DFT results

According to rVV10, an isolated sheet of V₂CrS₆ in C2/m, monoclinic (1-layer-thick film) has a computed band gap of 0.0 eV.
At the DD-RSH-CAM level, a neutral O vacancy (next to 3 Mg and 1 Sn) in Mg4SnSiO8 in C2/m (28-atom cell) shows a computed widest gap near the Fermi level of 5.304 eV and a computed gap between filled and empty levels of 5.304 eV.